Computed values

According to transition-state theory on RPBE with r2SCAN+rVV10's prefactor, a single N adatom on Nb(100) (remark: the same calculation in r2SCAN+rVV10 missed its lab check on barriers) has a rate per path of hopping in the easiest direction (25 °C) of 3.2e-14 s⁻¹, a rate per path of hopping in the easiest direction (100 °C) of 7e-09 s⁻¹, a rate per path of hopping in the easiest direction (250 °C) of 0.0085 s⁻¹ and a rate per path of hopping in the easiest direction (400 °C) of 20 s⁻¹.
According to transition-state theory on RPBE with rev-vdW-DF2's prefactor, a single Y adatom on bare TiN(111), ending in Ti (remark: the same calculation in r2SCAN+rVV10 missed its lab check on barriers; the program warned about an electronic state; the slab's magnetism may be an artefact; only a scale, as the barrier is under 3 kT) has a rate per path of hopping in the easiest direction (25 °C) of 8.8e+10 s⁻¹, a rate per path of hopping in the easiest direction (100 °C) of 1.4e+11 s⁻¹, a rate per path of hopping in the easiest direction (250 °C) of 2.5e+11 s⁻¹ and a rate per path of hopping in the easiest direction (400 °C) of 3.4e+11 s⁻¹.
At the transition-state theory on RPBE with r2SCAN+rVV10's prefactor level, a single bismuth atom on the (0001) face of osmium (remark: the same calculation in r2SCAN+rVV10 missed its lab check on barriers) shows a rate per path of hopping in the easiest direction (25 °C) of 6.3e+09 s⁻¹ and a rate per path of hopping in the easiest direction (100 °C) of 1.8e+10 s⁻¹.
According to transition-state theory on rev-vdW-DF2 with r2SCAN+rVV10's prefactor, a single P adatom on bare TaC(100) (remark: the same calculation in r2SCAN+rVV10 missed its lab check on barriers) has a rate per path of hopping in the easiest direction (25 °C) of 0.00044 s⁻¹, a rate per path of hopping in the easiest direction (100 °C) of 0.53 s⁻¹, a rate per path of hopping in the easiest direction (250 °C) of 1700 s⁻¹ and a rate per path of hopping in the easiest direction (400 °C) of 150000 s⁻¹.
At the transition-state theory on r2SCAN+rVV10 level, an isolated Rh adatom on 2 ML of pseudomorphic Rh on Cu(111) (remark: not checked against measurements; a lower route may have been missed; the adatom is partly embedded, or the surface buckles under it; probably depends on the cell's size; the slab's magnetism may be an artefact; the added element's arrangement is assumed; the prefactor is assumed, and may be tenfold off) shows a rate per path of hopping in the easiest direction (25 °C) of 5.7e+08 s⁻¹, a rate per path of hopping in the easiest direction (100 °C) of 4.6e+09 s⁻¹, a rate per path of hopping in the easiest direction (250 °C) of 5.4e+10 s⁻¹ and a rate per path of hopping in the easiest direction (400 °C) of 2.3e+11 s⁻¹.
According to transition-state theory on PBEsol with r2SCAN+rVV10's prefactor, a single palladium atom on the (0001) face of ruthenium (remark: the same calculation in r2SCAN+rVV10 missed its lab check on barriers; only a scale, as the barrier is under 3 kT) has a rate per path of hopping in the easiest direction (400 °C) of 1.1e+11 s⁻¹.
According to transition-state theory on RPBE with r2SCAN+rVV10's prefactor, a single boron atom on the (0001) face of rhenium (remark: the same calculation in r2SCAN+rVV10 missed its lab check on barriers) has a rate per path of hopping in the easiest direction (25 °C) of 92000 s⁻¹, a rate per path of hopping in the easiest direction (100 °C) of 3.7e+06 s⁻¹, a rate per path of hopping in the easiest direction (250 °C) of 2.5e+08 s⁻¹ and a rate per path of hopping in the easiest direction (400 °C) of 2.6e+09 s⁻¹.
According to transition-state theory on r2SCAN+rVV10, isolated Ti(ads) on biaxially strained Au(111) (ε = −3%, compressive) (remark: not checked against measurements; the adatom is metastable, as it's lower once it enters or rearranges the surface; only a scale, as the barrier is under 3 kT) has a rate per path of hopping in the easiest direction (25 °C) of 2.3e+11 s⁻¹, a rate per path of hopping in the easiest direction (100 °C) of 3.8e+11 s⁻¹, a rate per path of hopping in the easiest direction (250 °C) of 6.6e+11 s⁻¹ and a rate per path of hopping in the easiest direction (400 °C) of 9.1e+11 s⁻¹.
According to transition-state theory on rev-vdW-DF2, a single S adatom on monolayer 1T-SnS2 (remark: the same calculation in r2SCAN+rVV10 missed its lab check on barriers; the prefactor is assumed, and may be tenfold off) has a rate per path of hopping in the easiest direction (25 °C) of 140 s⁻¹, a rate per path of hopping in the easiest direction (100 °C) of 25000 s⁻¹, a rate per path of hopping in the easiest direction (250 °C) of 9.5e+06 s⁻¹ and a rate per path of hopping in the easiest direction (400 °C) of 2.7e+08 s⁻¹.
At the transition-state theory on r2SCAN+rVV10 level, an isolated Cu adatom on 2 ML of pseudomorphic Ru on Pt(111) (remark: not checked against measurements; the added element's arrangement is assumed) shows a rate per path of hopping in the easiest direction (25 °C) of 1.4e+10 s⁻¹ and a rate per path of hopping in the easiest direction (100 °C) of 4e+10 s⁻¹.
At the transition-state theory on PBEsol level, a lone Pt atom adsorbed on Rh(111) with both in-plane lattice constants expanded by 3% (remark: not checked against measurements) shows a rate per path of hopping in the easiest direction (25 °C) of 5.7e+09 s⁻¹, a rate per path of hopping in the easiest direction (100 °C) of 1.8e+10 s⁻¹ and a rate per path of hopping in the easiest direction (250 °C) of 6.8e+10 s⁻¹.
According to transition-state theory on PBEsol with r2SCAN+rVV10's prefactor, a single Ta adatom on W(110) under 1.5% of biaxial compression (remark: not checked against measurements) has a rate per path of hopping in the easiest direction (25 °C) of 0.74 s⁻¹, a rate per path of hopping in the easiest direction (100 °C) of 220 s⁻¹, a rate per path of hopping in the easiest direction (250 °C) of 140000 s⁻¹ and a rate per path of hopping in the easiest direction (400 °C) of 5.1e+06 s⁻¹.
At the transition-state theory on r2SCAN+rVV10 level, a lone Mg adatom on the H-terminated 4H-SiC(0001) surface, one H per top-layer Si (remark: this method missed its lab check on barriers; a barrier under about 0.01 eV isn't resolved; the prefactor is assumed, and may be tenfold off; only a scale, as the barrier is under 3 kT) shows a rate per path of hopping in the easiest direction (25 °C) of 4.7e+12 s⁻¹, a rate per path of hopping in the easiest direction (100 °C) of 6.3e+12 s⁻¹, a rate per path of hopping in the easiest direction (250 °C) of 9.3e+12 s⁻¹ and a rate per path of hopping in the easiest direction (400 °C) of 1.2e+13 s⁻¹.
At the transition-state theory on HSE06//r2SCAN+rVV10 with r2SCAN+rVV10's prefactor level, a single Cl adatom on monolayer 1T-PtSe2 (remark: the same calculation in r2SCAN+rVV10 missed its lab check on barriers) shows a rate per path of hopping in the easiest direction (25 °C) of 82000 s⁻¹, a rate per path of hopping in the easiest direction (100 °C) of 2.6e+06 s⁻¹, a rate per path of hopping in the easiest direction (250 °C) of 1.3e+08 s⁻¹ and a rate per path of hopping in the easiest direction (400 °C) of 1.2e+09 s⁻¹.
According to transition-state theory on r2SCAN+rVV10, single-atom Al on monolayer h-BN (remark: this method missed its lab check on barriers; only a scale, as the barrier is under 3 kT) has a rate per path of hopping in the easiest direction (25 °C) of 4.2e+11 s⁻¹, a rate per path of hopping in the easiest direction (100 °C) of 5.3e+11 s⁻¹, a rate per path of hopping in the easiest direction (250 °C) of 6.7e+11 s⁻¹ and a rate per path of hopping in the easiest direction (400 °C) of 7.7e+11 s⁻¹.
At the transition-state theory on PBEsol with r2SCAN+rVV10's prefactor level, a single Ti adatom on Mo(110) under 1.5% of biaxial compression (remark: not checked against measurements) shows a rate per path of hopping in the easiest direction (25 °C) of 2.3e+07 s⁻¹, a rate per path of hopping in the easiest direction (100 °C) of 2.4e+08 s⁻¹, a rate per path of hopping in the easiest direction (250 °C) of 3.7e+09 s⁻¹ and a rate per path of hopping in the easiest direction (400 °C) of 1.7e+10 s⁻¹.
At the transition-state theory on HSE06//r2SCAN+rVV10 with r2SCAN+rVV10's prefactor level, one Cr adatom on H/Si(100)-(2×1) with H–Si–Si–H dimers (remark: the same calculation in r2SCAN+rVV10 missed its lab check on barriers; the adatom is metastable, as it's lower once it enters or rearranges the surface; it lies within the top layers, so is no ordinary adatom; may depend on the cell and k-mesh) shows a rate per path of hopping in the easiest direction (25 °C) of 6.6e+09 s⁻¹, a rate per path of hopping in the easiest direction (100 °C) of 2.4e+10 s⁻¹ and a rate per path of hopping in the easiest direction (250 °C) of 1.1e+11 s⁻¹.
According to transition-state theory on PBEsol with r2SCAN+rVV10's prefactor, a single Y adatom on bare MgO(100) (remark: the same calculation in r2SCAN+rVV10 missed its lab check on barriers; the program warned about an electronic state) has a rate per path of hopping in the easiest direction (25 °C) of 1.4 s⁻¹, a rate per path of hopping in the easiest direction (100 °C) of 370 s⁻¹, a rate per path of hopping in the easiest direction (250 °C) of 210000 s⁻¹ and a rate per path of hopping in the easiest direction (400 °C) of 7.3e+06 s⁻¹.
At the transition-state theory on rev-vdW-DF2 with r2SCAN+rVV10's prefactor level, a single adatom of Ga on a one-layer-thick WSe2 sheet (remark: the same calculation in r2SCAN+rVV10 missed its lab check on barriers; only a scale, as the barrier is under 3 kT) shows a rate per path of hopping in the easiest direction (250 °C) of 9.1e+10 s⁻¹ and a rate per path of hopping in the easiest direction (400 °C) of 1.7e+11 s⁻¹.
According to transition-state theory on HSE06//r2SCAN+rVV10 with r2SCAN+rVV10's prefactor, a lone Pd ad-atom directly on GaAs(110), with no layer in between (remark: the same calculation in r2SCAN+rVV10 missed its lab check on barriers; it lies within the top layers, so is no ordinary adatom) has a rate per path of hopping in the easiest direction (25 °C) of 52000 s⁻¹, a rate per path of hopping in the easiest direction (100 °C) of 1.7e+06 s⁻¹, a rate per path of hopping in the easiest direction (250 °C) of 8.9e+07 s⁻¹ and a rate per path of hopping in the easiest direction (400 °C) of 8e+08 s⁻¹.
At the transition-state theory on PBEsol with r2SCAN+rVV10's prefactor level, a lone S ad-atom directly on InAs(110), with no layer in between (remark: the same calculation in r2SCAN+rVV10 missed its lab check on barriers) shows a rate per path of hopping in the easiest direction (25 °C) of 1.5 s⁻¹, a rate per path of hopping in the easiest direction (100 °C) of 530 s⁻¹, a rate per path of hopping in the easiest direction (250 °C) of 440000 s⁻¹ and a rate per path of hopping in the easiest direction (400 °C) of 1.9e+07 s⁻¹.
According to transition-state theory on PBEsol, a single Cr adatom on Ti(0001) (remark: the same calculation in r2SCAN+rVV10 missed its lab check on barriers; the program warned about an electronic state; only a scale, as the barrier is under 3 kT) has a rate per path of hopping in the easiest direction (25 °C) of 1.6e+11 s⁻¹, a rate per path of hopping in the easiest direction (100 °C) of 2.6e+11 s⁻¹, a rate per path of hopping in the easiest direction (250 °C) of 4.7e+11 s⁻¹ and a rate per path of hopping in the easiest direction (400 °C) of 6.5e+11 s⁻¹.
According to transition-state theory on r2SCAN+rVV10, isolated Mo(ads) on biaxially strained Ag(111) (ε = −1.5%, compressive) (remark: not checked against measurements; only a scale, as the barrier is under 3 kT) has a rate per path of hopping in the easiest direction (25 °C) of 3.5e+11 s⁻¹, a rate per path of hopping in the easiest direction (100 °C) of 4.4e+11 s⁻¹, a rate per path of hopping in the easiest direction (250 °C) of 5.8e+11 s⁻¹ and a rate per path of hopping in the easiest direction (400 °C) of 6.7e+11 s⁻¹.
According to transition-state theory on r2SCAN+rVV10 with RPBE's prefactor, a single silicon atom on the (111) face of nickel (remark: this method missed its lab check on barriers; only a scale, as the barrier is under 3 kT) has a rate per path of hopping in the easiest direction (250 °C) of 2.4e+11 s⁻¹ and a rate per path of hopping in the easiest direction (400 °C) of 4.4e+11 s⁻¹.